Simulation summary

When the (10-14) surface of La2CCl (space group R-3m) is calculated with r2SCAN meta-GGA, the work function is 1.63 eV.

When Ba4As4Se11 (space group Pnnm) is calculated with HSE06 hybrid DFT, the theoretical least direct gap is 1.57 eV and the theoretical band gap with spin-orbit coupling is 1.52 eV.